Computed values

r2SCAN0 run on potassium hexafluoroplumbate (space group P-3m1) finished: calculated least direct gap = 7.05 eV, density = 4.69 g/cm³, energy above competing phases = -9 meV/atom
HSEsol run on Hg3AgCl3 (space group P4/mmm) finished: calculated least direct gap = 1.83 eV, calculated band gap with spin-orbit coupling = 0.52 eV, density = 6.69 g/cm³, energy above competing phases = 127 meV/atom
HSE06 run on AgGe2P3 (space group Imm2) finished: calculated least direct gap = 0.33 eV
HSE06 run on AlIn3LiP3TeS (space group Imm2) finished: calculated least direct gap = 1.40 eV